With r²SCAN+rVV10, we obtain for the band of the torsion of OH bonded to Si (mixed with the C-O stretch of O bonded to Al and C; the lower in wavenumber of 2 such; one mode per cell) at the reacting site after the step O-SiMe3* + AlMe2(OiPr) → O-AlMe(OiPr)* + SiMe4 (earlier: SiMe3(NMe2) binds at O-H and loses NMe2 as HNMe2) on α-cristobalite SiO2(101) with 4.9 single silanols per nm² (1.6 nm² cell) (remark: the product may have lower forms) an assigned motion's contribution to the vibrational band of 45 %.

With r²SCAN+rVV10, we obtain for the band of the torsion of CH3 bonded to C (mixed with the skeletal bend at Ga bonded to two C and two O; one mode per cell) at the reacting site after the step O-H* + GaEt3 → O-GaEt2* + C2H6 on hydroxyl-terminated monoclinic HfO2(-111) with 2.3 terminal and 2.3 bridged OH per nm² (1.3 nm² surface cell) (remark: the product may have lower forms) an assigned motion's contribution to the vibrational band of 66 %.

With r²SCAN+rVV10, we obtain for the band of the bend of OH bonded to Si (one mode per cell) at the reacting site after the step O-H* + Hf(NEtMe)4 → O-Hf(NEtMe)3* + HNEtMe on Si(100)-2×1 saturated with one OH and one H per dimer (OH groups aligned on one side of the row) (1.2 nm² surface cell) (remark: the product may have lower forms) an assigned motion's contribution to the vibrational band of 64 %.

Calculations on the band of the O-C stretch of CH3 bonded to O (mixed with the bend of OH bonded to two Al and Hf; one mode per cell) at the reacting site after the step O-H* + Hf(MeCp)2Me(OMe) → O-Hf(MeCp)2(OMe)* + CH4 on hydroxyl-covered (0001) face of alpha-Al2O3 with 15.3 bridged OH groups/nm² (1.4 nm² surface cell) with r²SCAN+rVV10 (remark: the product may have lower forms) yield an assigned motion's contribution to the vibrational band of 67 %.

Calculations on the band of the bend of OH bonded to Al and In (the lower in wavenumber of 2 such; one mode per cell) at the reacting site after the step O-AlCl2* + H2O → O-AlCl(OH)* + HCl (earlier: AlCl3 monomer binds at O-H and loses Cl as HCl) on amorphous InGaZnO4 surface with 6.9 OH groups per nm² (1.2 nm² surface cell) with r²SCAN+rVV10 (remark: one small patch, and a learned potential made the glass; noisy force constants; the product may have lower forms) yield an assigned motion's contribution to the vibrational band of 59 %.

Calculations on the band of the Al-N stretch of NH2 bonded to Al (mixed with the motion of the slab's own bonds; wag of NH2 bonded to Al; the lower in wavenumber of 2 such; 11 modes per cell) on AlN(0001) with NH3 on one quarter of the topmost Al atoms and NH2 on all the others (1.0 nm² surface cell) with r²SCAN+rVV10 (remark: the slab has an unscreened polarization field) yield an assigned motion's contribution to the vibrational band of 60 %.

With r²SCAN+rVV10, we obtain for the band of the C-C stretch of CH3 bonded to C (mixed with the rock of CH3 bonded to C; skeletal bend at S bonded to C and two Cu; one mode per cell) at the reacting site after the step EtSH → SEt* + H* (EtSH dissociates at a bond to H) on bare Cu(111) (0.9 nm² cell) (remark: the product may have lower forms) an assigned motion's contribution to the vibrational band of 58 %.

With r²SCAN+rVV10, we obtain for the band of the bend of OH bonded to three La (mixed with the bend of OH bonded to Hf and two La; the 2nd highest in wavenumber of 4 such; 2 modes per cell) at the reacting site before the step O-H* + O-HfCl3* → (O)2HfCl2* + HCl (earlier: HfCl4 binds at O-H and loses Cl as HCl) on hydroxylated hexagonal La2O3(0001) surface with 10.0 OH/nm² (1.2 nm² surface cell) (remark: one of several forms of this termination) an assigned motion's contribution to the vibrational band of 73 %.

Calculations on the band of the rock of NH2 bonded to Si (mixed with the antisymmetric Si-N stretch of NH bonded to two Si; 3 modes per cell) at the reacting site before the step N-H* + Hf(OMe)4 → N-Hf(OMe)3* + MeOH on β-Si3N4(0001) with NH2 and NH coverages of 6.0 and 6.0 nm⁻² (1.5 nm² surface cell) with r²SCAN+rVV10 (remark: less sure, as it couples to atoms that were held) yield an assigned motion's contribution to the vibrational band of 68 %.